Simulation summary

Task: estimate the r²SCAN+rVV10 result for tricarbonyl(trimethylenemethane)ruthenium adsorbed on a full inhibitor layer of 2,2,6,6-tetramethyl-3,5-heptanedione (enol) (bound by Hthd → C11H19O2* + ½ H2; 1.9 per nm²) on Ru (0001), bare (1.57 nm² cell) (remark: the adsorbed precursor has a lower state, perhaps behind a barrier).
Answer: shortest distance from the molecule's H to an inhibitor's C 2.67 Å, z-position of the precursor Ru relative to the top heavy atom of the undisturbed layer 2.3 Å and Bader charge of the adsorbate -0.01 e

Task: estimate the r2SCAN result for a Zn atom (bonded to 5 O; to 4 O without the defect; 2.55 Å from the defect) at interstitial H (charge -1; as a hydroxyl; nearest metals Zn at 2.2 Å, Ga at 2.3 Å, Zn at 2.5 Å, Zn at 2.6 Å and Zn at 2.7 Å) in amorphous Ga-Zn-O with Ga:Zn = 1:5 (remark: not checked against measurements; a learned potential made the glass; metals trap two of the electrons, and in HSE06 such forms are almost never as stable as charge +1; includes a lasting rearrangement of the glass; without the cell's charged background, about 0.2 eV higher per unit of positive charge; with the core hole its sign may differ).
Answer: Zn 1s BE shift (initial state only) vs. mean Zn BE of the defect-free film -0.34 eV and initial-state Zn 1s core-level binding energy shift relative to the same atom in the defect-free structure -0.03 eV

Task: estimate the ωB97X-D3(BJ) result for gaseous Rh(OMe)3⁺ (doublet, cation of: trimethoxorhodium).
Answer: r(Rh-O) (center to ligand) 1.787 Å and ∠O–Rh–O 120 degrees

Q: What does RPBE give for a 6-atom Ru cluster on bare tetragonal W2N(001), of the β-Mo2N type (unreacted with the surface) (remark: the same calculation in r2SCAN+rVV10 missed its lab check; a larger cell may hold a lower, longer shape; rests on an intact structure that is metastable against reacting with the surface; the surface is metastable, as it has a lower form; the flat form isn't level)?
A: The energy of the heaped or upright form less the flat-lying form is -0.02 eV.

Q: What does r²SCAN+rVV10 give for the reaction B2H6(g) → BH3* + BH3(g) (dissociative adsorption) at two bonded surface atoms (bare Ge and bare Ge) on otherwise H-covered Ge(110) (1.36 nm² cell) (remark: the saddle covers only part of the step)?
A: The transition-state interatomic distance of the B–Ge bond made in the reaction is 2.32 Å, the d(B–B) at the TS (bond cleaved) is 1.94 Å, the transition-state interatomic distance of the B–H bond broken in the reaction, smaller of two values is 1.33 Å, the TS bond length of the longer of the two B–H bonds that are cleaved is 1.85 Å and the lower limit of the transition-state imaginary frequency is 287 cm⁻¹.

Q: What does r2SCAN give for an O atom (bonded to 1 In and 3 Zn; 3.68 Å from the defect) at an O vacancy (charge +2; the missing O was bonded to 4 Zn; nearest metals Zn at 1.7 Å, Zn at 2.1 Å, Zn at 2.9 Å, Zn at 2.9 Å and Zn at 3.0 Å) in amorphous In-Zn-O with In:Zn = 1:5 (remark: not checked against measurements; a learned potential made the glass; without the cell's charged background, about 0.2 eV higher per unit of positive charge; with the core hole its sign may differ)?
A: The O 1s BE shift (initial state only) vs. mean O BE of the defect-free film is 0.05 eV and the initial-state O 1s core-level binding energy shift relative to the same atom in the defect-free structure is -0.19 eV.

Task: estimate the LC-ωPBE-D3(BJ)/SMD//B3LYP-D4 with no outer waters result for the aqueous equilibrium [VOF3(H2O)2] + HF ⇌ [VOF3(HF)(H2O)] + H2O (remark: not checked against measurements, and ωB97M-V/SMD's mean absolute error on binding constants is 8.1 log units).
Answer: decadic logarithm of Keq at 25 °C -2.8

Task: estimate the transition-state theory on optB88-vdW//r²SCAN+rVV10 result for the reaction O-H* + SiMe2(NMe2)2 → O-SiMe2(NMe2)* + HNMe2 (SiMe2(NMe2)2 = bis(dimethylamino)dimethylsilane) on amorphous TiO2 film surface with an areal OH density of 4.1/nm² (1.46 nm² cell, gas at 10 Pa) (remark: r2SCAN+rVV10 missed its lab check on sticking probabilities; one patch of a glass that a learned potential made; the saddle may be that of another motion).
Answer: lg(r_net / s⁻¹) per site, competing pathways excluded, T = 150 °C 4.3, lg(r_net / s⁻¹) per site, competing pathways excluded, T = 250 °C 3.5, lg(r_net / s⁻¹) per site, competing pathways excluded, T = 350 °C 2.2 and lg(r_net / s⁻¹) per site, competing pathways excluded, T = 450 °C 1.2

Q: What does RPBE//rev-vdW-DF2 give for the surface reaction SiH4* → SiH3* + H* on the Si-terminated PtSi(011) surface (axes b < a < c) (remark: the reactant is unbound in this method, so this means little)?
A: The forward barrier Ea,fwd, referenced to the adsorbed reactant is 0.53 eV.

Q: What does RPBE//PBE0-D3(BJ) give for the gas-phase reaction CH3N(CH3)CH2CHCH2 → CH3N(CH3)CHCHCH2 + H (remark: not checked against measurements)?
A: The enthalpy of reaction at 298 K is 284.1 kJ/mol.

Q: What does HSE06 on r²SCAN geometries give for an O atom (bonded to 2 In and 1 Ga at 1.82 to 2.13 Å) in a-In–Ga–Zn–O with cation ratio In:Ga:Zn = 2:1:1 (defect-free, quenched sample 3) (remark: such values missed their lab check; a learned potential made the glass)?
A: The ¹⁷O NMR quadrupolar coupling parameter C_Q is 6.40 MHz.

Q: What does r²SCAN+rVV10//rev-vdW-DF2 give for Al–acac bond scission (Al(acac)Cl2* → AlCl2* + acac*) over Al/Sc-terminated Al3Sc(111) (acac: acetylacetonate) (remark: this method puts whole depositions too far uphill)?
A: The ΔE of reaction with adsorbates at infinite separation is 0.44 eV.

Task: estimate the r2SCAN result for an O atom (bonded to 3 In and 1 Zn; 3.95 Å from the defect) at interstitial H (charge -1; as H on metal; nearest metals Ga at 1.6 Å, Ga at 2.5 Å, In at 2.7 Å, Ga at 3.2 Å and Ga at 3.8 Å) in low-density a-InGaZnO4 (ρ = 5.24 g/cm³) (remark: such values missed their lab check; a learned potential made the glass; usually not the lowest form at this charge).
Answer: ¹⁷O NMR quadrupolar coupling parameter C_Q -2.59 MHz and quadrupole asymmetry parameter η 0.77

Task: estimate the PBE0-D3(BJ)//ωB97X-D3(BJ) result for electron-impact polar dissociation of Zr(SH) gas to SH⁻ + Zr⁺ (remark: not checked against measurements; a ground state's spin is unsure; an atom's spin-orbit lowering may be too small; the neutral has a lower form).
Answer: thermochemical onset at 0 K 7.99 eV

Q: What does CCSD(T)//PBE0-D3(BJ) give for the gas-phase reaction Al(OiPr)3 → Al(OiPr)2 + OiPr (remark: not checked against measurements)?
A: The BDE at 298 K is 493.3 kJ/mol.

Task: estimate the CCSD(T)//ωB97X-D3(BJ) result for the loss of Br⁻ from SeHBr on gas-phase electron attachment to leave neutral SeH (remark: not checked against measurements).
Answer: thermochemical onset at 0 K -1.23 eV